DFT results

We ran r2SCAN meta-GGA on the strontium molybdenum sulfide SrMo₆S₈ in R3̄ and found that its mass density is 5.276 g/cc, its average nearest-neighbor distance is 2.449 Å and its Mo–neighbour distance averaged over the 9 closest atoms is 2.572 Å.